Calculations on a shorted MIM structure with rhodium-terminated RhAl(001) plates and a (001)-oriented P4mm BaTiO3 insulator (17 cation planes thick, ending in TiO2, CsCl-type RhAl strained to fit the film, abrupt single-domain model) with PBEsol on r2SCAN+rVV10 geometries (remark: not checked against measurements; the electrode is strained by up to 5.7%; carriers spilled into the film in r2SCAN+rVV10, so barriers and fields reflect a pinned band edge, not the interface) yield an internal electric field along the film normal (positive along the polarization) of -1.4 MV/cm.

Calculations on an O vacancy holding one H in amorphous Ga-Zn oxide (Ga:Zn = 2:1) with DD-PBE0 (remark: a learned potential made the glass; not checked against measurements; leaves out levels buried in the valence band; some of its traps are shallow in r2SCAN, and may ionise in a larger cell) yield a standard deviation across sites of the occupied Kohn–Sham defect state energy, in the -1 charge state of 0.39 eV.

Calculations on substitutional Mo on the B site in BN (boron nitride) [F-43m] (charge +1, 2 unpaired electrons) with PBEsol (partly with r2SCAN force constants) + T-matrix (remark: not checked against measurements; the defect's scattering is probably a little low; a weak resonance can come from the cell's size; leaves out scattering by the defect's spin or reorientation; from a small supercell, whose images affect the defect strongly) yield a phonon frequency at the scattering resonance of 4.3 THz.

With r2SCAN+rVV10//rev-vdW-DF2, we obtain for the dissociation step *CCHCC → *CHC + *C2 on the (10-15) facet of Ru (remark: not checked against measurements) a reaction energy at infinite separation of the adsorbed species of -1.09 eV.

Calculations on the reaction Ni(dmap)2(g) + Si2H6(g) → NiSi2(s) + 2 CH3N(CH3)CH2C(CH3)O(g) + 4 H2(g) (dmap: 1-dimethylamino-2-propoxide) with r2SCAN+rVV10//rev-vdW-DF2 (remark: this method missed its lab check, putting depositions too far uphill) yield a reaction energy from total electronic energies of -0.16 eV, a free energy change of the reaction at 200 °C, 1 bar of each gas of -3.40 eV, a free energy change of the reaction at 300 °C, 1 bar of each gas of -3.98 eV and a free energy change of the reaction at 400 °C, 1 bar of each gas of -4.56 eV.

Calculations on substitutional F on the O site in α-alumina (in its lowest form at each charge) with r2SCAN meta-GGA (remark: not checked against measurements) yield a lowest principal elastic dipole moment at charge -1 and E_F = E_v (positive sign: defect expands the lattice) of 3.0 eV, a middle principal elastic dipole moment at charge -1, Fermi level at VBM (sign convention: positive expands the crystal) of 12.2 eV and a P_max(q = -1, E_F = E_VBM), largest eigenvalue of the elastic dipole tensor (positive = expansion) of 22.1 eV.

Calculations on the O adatom on the mixed Al/Co-terminated CoAl(110) surface (the most weakly bound atom of an adsorbed layer of 10.3 O atoms/nm² (7 per cell), with the others left on the surface, most stable site) with rev-vdW-DF2 (remark: magnetic, but relaxed without spin) yield an O height above the topmost atoms of the clean surface of 1.05 Å, a nearest-neighbor O–Al distance of 1.78 Å, a nearest-neighbor O–Co distance of 2.02 Å, a distance d_O–O to the nearest neighbouring O of the overlayer of 2.95 Å and a partial charge on O from Bader analysis of -1.41 e.

Calculations on the clean Al(111) surface after uptake of 4.8 Cl atoms/nm² (0.83 nm² cell) with r2SCAN+rVV10 (remark: a rebuilt layer, which a real surface needn't reach) yield an average Bader charge of added Cl bonded to 1 Al, at least one of which lies more than 0.6 Å above it of -0.86 e and an average distance between added Cl and its bonded Al neighbors (1 in all, at least one more than 0.6 Å above it) of 2.172 Å.